1. adsorbate-free Pd(111), surface Pd atom (bonded to 9 Pd, and to I of the adsorbate; level with the adsorbate-free surface's top heavy atom; one of 6 alike) beside reacted SiH2I2 (split into SiH (on Pd), H (on Pd) and 2 × I (on Pd)), coverage 0.95 per nm²: PBEsol ΔSCF on r2SCAN+rVV10 geometries (remark: its lab check passed, but had no case like this; other products may be lower) Pd 3d5/2 core-level binding energy (CLBE, Fermi-level reference, aligned to one measured peak) 335.08 eV, ΔBE(Pd 3d5/2) vs. the substrate peak -0.01 eV